First-principles data

orthorhombic CuYCaSe₂S (Cmcm), conduction electrons | r²SCAN+SOC | 300 K Seebeck coefficient when doped to 1e+18 carriers per cubic centimeter -456 uV/K | 300 K Seebeck coefficient when doped to 1e+19 carriers per cubic centimeter -262 uV/K | 300 K Seebeck coefficient when doped to 1e+20 carriers per cubic centimeter -98 uV/K | 300 K Seebeck coefficient when doped to 1e+21 carriers per cubic centimeter -24 uV/K